Calculations on the reaction O-Zr(NMe2)3* + O → O-Zr(NMe2)2(NMeCH2)* + OH (hydrogen abstraction by a radical; following O-H* + Zr(NMe2)4 → O-Zr(NMe2)3* + HNMe2; the grafted Zr is bonded to one O and one OH of the surface) on SiO<sub>2</sub>(101) surface (α-cristobalite) bearing 4.9 OH/nm² as single silanols (1.63 nm² supercell) with r2SCAN+rVV10 (remark: not checked against measurements; the starting surface has a lower form) yield a reaction energy (from the separated reactants to the separated products, at the best site found) of -0.84 eV.